First-principles data

| formula | symmetry | system | method | result |
|---|---|---|---|---|
| CuO6PtSb2 | No. 146 | - | MACE-MPA-0 (machine-learned potential) | formation enthalpy -0.99 eV per atom |
| FeCl2F6 | R-3 | at 4.5 GPa | r2SCAN+D3(BJ) | relative volume variation -12.77 % |
| Ir5V | No. 65 | - | MACE-MPA-0 (machine-learned potential) | formation enthalpy -0.31 eV per atom |
| As2KMg4P | No. 123 | at 1 GPa | DFT-LDA | harmonic mean of the directional hole effective masses 0.606 m₀ |